Calculated properties

Formula & Symmetry & System & Theory & Remark & Result \\
\hline
Q³ α-cristobalite SiO2(101) surface (4.9 SiOH nm⁻²) & - & band of the rock of CH3 bonded to N (mixed with the antisymmetric N-C stretch of CH3 bonded to N; the 3rd highest in wavenumber of 3 such; 6 modes per cell) at the reacting site after the step O-H* + HfCp(NMe2)3 → O-Hf(NMe2)3* + CpH, 1.6 nm² cell & PBEsol & such values missed their lab check in r2SCAN+rVV10; the product may have lower forms & intensity-weighted harmonic frequency ΣI_iω_i/ΣI_i 1030 cm^-1 \\
otherwise H-passivated (110) surface of Si & - & band of the Ge-H stretch of GeH3 bonded to Ge (mixed with the Si-H stretch of SiH bonded to three Si; 2 modes per cell) at the reacting site after the step Ge2H6(g) → GeH3* + GeH3* (at two bonded surface atoms (bare Ge and bare Ge)), 1.3 nm² cell & PBEsol & the product may have lower forms & intensity-weighted harmonic frequency ΣI_iω_i/ΣI_i 2089 cm^-1 \\
HfO2 & Pca21 & N on O's site next to Ti on Hf's site, charge +3, at a 3-fold site of O, C1 symmetry, local vibrational mode: the only one & HSE06 at r2SCAN's lattice & its lab check passed, but had no case like this; the structure may be metastable in r2SCAN & harmonic frequency 1000 cm^-1 \\